DD-r2SCANH gives ordered Ga0.5Al0.5N in Cm, #8 a calculated VBM–CBM gap of 5.0 eV.

r²SCAN predicts that ordered CaSe0.25Te0.75 in Cmmm, #65 has a hole effective mass (harmonic mean over directions) of 0.392 mₑ.